DFT results

DFT (r2SCAN) gives LaAgPb (P63mc) a formation energy per atom of -0.63 eV per atom.
DFT (r2SCAN) predicts that GaAlAsSb (P3m1) has a formation energy per atom of -0.36 eV per atom.
hybrid DFT (HSE06) gives barium yttrium oxide (Fd-3m) a formation energy per atom of -3.42 eV per atom.
r2SCAN+D4 gives Li4HF3 (Pm-3m) a formation energy per atom of -2.50 eV per atom.
SevenNet-0 (machine-learned potential) predicts that HgZnCd2SSe3 (Cm) has a formation energy per atom of -0.54 eV per atom.
TPSS gives Ni2In-type CaH2 (P63/mmc) (started as P63/mmc) a formation energy per atom of -0.61 eV per atom. Experimentally, CaH2 (Pnma) has a formation enthalpy of -192.5 kJ/mol, or -0.665 eV/atom (298 K).
DFT (r2SCAN) predicts that Zn4In3HgAl4 (I4mm) has a formation energy per atom of 0.06 eV per atom.
r2SCAN+D4 predicts that AlAu2Cu9 (P-3m1) has a formation energy per atom of -0.07 eV per atom.
BEEF-vdW predicts that LaScPt2Zn (I-4m2) has a formation energy per atom of -0.98 eV per atom.
DFT (r2SCAN) gives Ti2ZrNi (P4/mmm) a formation energy per atom of -0.15 eV per atom.
SevenNet-l3i5 (machine-learned potential) predicts that ScPt2Pb (Fm-3m) has a formation energy per atom of -0.70 eV per atom.
AM05 predicts that MnRhPtSn (F-43m) (remark: doubtful: it includes the strain energy of another functional's geometry) has a formation energy per atom of -0.31 eV per atom.
hybrid DFT (HSE06) gives WPd3In2 (P4/mmm) a formation energy per atom of -0.30 eV per atom.
hybrid DFT (HSE06) predicts that W4Ni3 (P6/mmm) (remark: doubtful: it includes the strain energy of another functional's geometry) has a formation energy per atom of 0.25 eV per atom.
DFT (PBEsol) gives Li2AcAlTe3S (Cm) a formation energy per atom of -1.14 eV per atom.
hybrid DFT (HSE06) predicts that Ba3MoO6 (R-3) has a formation energy per atom of -2.56 eV per atom.
MS-PBEl predicts that CaMgHfZrN4 (P2/m) has a formation energy per atom of -1.39 eV per atom.
PET-OMat-S (machine-learned potential) predicts that Ga3AlPAs3 (Amm2) has a formation energy per atom of -0.38 eV per atom.
DFT (PBEsol) gives TiSiC2 (Pmc21) (remark: doubtful: it relaxed to a cell whose proportions differ from the given one's by over 8%) a formation energy per atom of -0.14 eV per atom.
hybrid DFT (HSE06) predicts that CuAl3 (P4/nmm) (remark: doubtful: it includes the strain energy of another functional's geometry) has a formation energy per atom of -0.07 eV per atom.
AM05 gives Sn2SSe (R-3m) a formation energy per atom of -0.46 eV per atom.
DFT (PBEsol) predicts that Ca3AuAl3Ge2 (P-62m) has a formation energy per atom of -0.66 eV per atom.
DFT (PBEsol) gives Li2SrI4 (C2/m) a formation energy per atom of -1.58 eV per atom.
PET-MAD-S 1.6 (machine-learned potential) gives CdZn2Se3 (Cc) a formation energy per atom of -0.83 eV per atom.
optB88-vdW gives Ta2VN3 (Ima2) (remark: doubtful: it includes the strain energy of another functional's geometry) a formation energy per atom of -1.27 eV per atom.
DFT (r2SCAN) predicts that TiRh2Li (P4/mmm) has a formation energy per atom of -0.67 eV per atom.
DFT (PBEsol) gives MgZn3S3Se (Cm) a formation energy per atom of -0.92 eV per atom.
SOGGA predicts that BaSrF2 (R-3m) has a formation energy per atom of -2.85 eV per atom.
SCAN gives PdNiIn2 (Fm-3m) a formation energy per atom of -0.29 eV per atom.
r2SCAN+D3(BJ) gives Hg5Se4Te (R3m) (remark: doubtful: it includes the strain energy of another functional's geometry) a formation energy per atom of -0.20 eV per atom.
TPSS gives Sr2AgZn (Amm2) (remark: doubtful: it includes the strain energy of another functional's geometry) a formation energy per atom of -0.20 eV per atom.
mBEEF predicts that Y2OS2 (Ibam) has a formation energy per atom of -2.89 eV per atom.